Interstitial H next to interstitial O in HfO2 [Pca21] (charge -3, C1 symmetry, local vibrational mode: the highest of 4) was studied in r2SCAN, where its isotope shift of the harmonic wavenumber (D in place of the defect's H) equals -486.2 cm-1 and its harmonic H/D wavenumber ratio (D in place of the defect's H) equals 1.402. near-interfacial oxygen vacancy in the GeO2/Ge(001) system (0.9 Å into the amorphous GeO2 from interface 2, at a site bonded to 2 Ge) was studied in HSE06 (remark: one site in one model; a metastable level; this method missed its lab check), where its vertical level above valence band of Ge (charge -2 to -1) equals 0.33 eV, its relaxation energy after the vertical transition (charge -2 to -1) equals 0.34 eV and its mass-weighted displacement ΔQ between the charge states (-1/-2) equals 4.2 amu^½ Å. Within HSE06 ΔSCF on r²SCAN+rVV10 geometries, a Cl atom (bonded to B) of intact adsorbed BCl3 on bare (10-10)-oriented β-Si3N4 surface (coverage 0.76 per nm²) (remark: not checked against measurements; at best metastable, as a reacted form is lower; a bond of the surface opens) is found to have a core-level Cl 2p3/2 binding-energy shift (relative to Cl bonded to B in gaseous BCl3) of -0.54 eV. Within HSE06, the (B_Si–Al_Si) defect complex in 4H-silicon carbide [P63mc, No. 186] (4H polytype, charge -1, spin 1/2, on the hexagonal site of Si and the quasi-cubic site of Si, about Cs symmetry, nucleus: Al with 4 C at 1.97 to 2.02 Å, part of the defect, 3.13 Å from the atom with the most spin) (remark: the isotropic part lacks core polarization) is found to have a principal ²⁷Al hyperfine value (smallest in size) of 0.43 MHz, a principal ²⁷Al hyperfine value (middle in size) of 1.82 MHz and a principal ²⁷Al hyperfine value (largest in size) of 6.34 MHz.